r2SCAN+U predicts that U2Np3O10 (space group No. 2) has a mean Bader charge on uranium atoms of 2.64 e, a mean Bader charge on neptunium atoms of 2.56 e and a mean Bader charge on oxygen atoms of -1.30 e. r2SCAN+rVV10 predicts that KEuHgBi (space group No. 216) has a mean Bader charge on potassium atoms of 0.70 e, a mean Bader charge on europium atoms of 1.28 e, a mean Bader charge on mercury atoms of -0.55 e and a mean Bader charge on bismuth atoms of -1.44 e. r2SCAN+rVV10 gives C36H42Cr (space group No. 5) a mean Bader charge on chromium atoms of 1.28 e, a mean Bader charge on carbon atoms of -0.06 e and a mean Bader charge on hydrogen atoms of 0.02 e. r2SCAN+U gives Zn2Ni3O8 (space group No. 186) a mean Bader charge on zinc atoms of 1.42 e, a mean Bader charge on nickel atoms of 1.55 e and a mean Bader charge on oxygen atoms of -0.94 e. r2SCAN+rVV10 predicts that CsLiTlI3 (space group No. 63) has a mean Bader charge on cesium atoms of 0.82 e, a mean Bader charge on lithium atoms of 0.89 e, a mean Bader charge on thallium atoms of 0.57 e and a mean Bader charge on iodine atoms of -0.76 e. r²SCAN gives TaVMo3 (space group No. 63) a mean Bader charge on tantalum atoms of 0.44 e, a mean Bader charge on vanadium atoms of 0.69 e and a mean Bader charge on molybdenum atoms of -0.38 e. r2SCAN+rVV10 predicts that Na4GeSe4·14H2O (space group No. 5) has a mean Bader charge on sodium atoms of 0.89 e, a mean Bader charge on germanium atoms of 1.09 e, a mean Bader charge on oxygen atoms of -1.25 e, a mean Bader charge on hydrogen atoms of 0.59 e and a mean Bader charge on selenium atoms of -0.92 e. r2SCAN+rVV10 gives C36H30Cl4O2P2Ti (space group No. 2) a mean Bader charge on titanium atoms of 2.24 e, a mean Bader charge on hydrogen atoms of 0.07 e, a mean Bader charge on carbon atoms of -0.15 e, a mean Bader charge on phosphorus atoms of 3.21 e, a mean Bader charge on oxygen atoms of -1.47 e and a mean Bader charge on chlorine atoms of -0.64 e. r²SCAN gives BaAg4Au8 (space group No. 139) a mean Bader charge on barium atoms of 1.39 e, a mean Bader charge on silver atoms of 0.17 e and a mean Bader charge on gold atoms of -0.26 e. r2SCAN+rVV10 predicts that CsAgTe3 (space group No. 15) has a mean Bader charge on cesium atoms of 0.77 e, a mean Bader charge on silver atoms of 0.09 e and a mean Bader charge on tellurium atoms of -0.29 e. r²SCAN gives CaNi2Si3 (space group C2/m) a mean Bader charge on calcium atoms of 1.35 e, a mean Bader charge on nickel atoms of -0.66 e and a mean Bader charge on silicon atoms of -0.01 e. r²SCAN predicts that Rh3Pt2Cu (space group No. 12) has a mean Bader charge on rhodium atoms of 0.06 e, a mean Bader charge on platinum atoms of -0.28 e and a mean Bader charge on copper atoms of 0.37 e.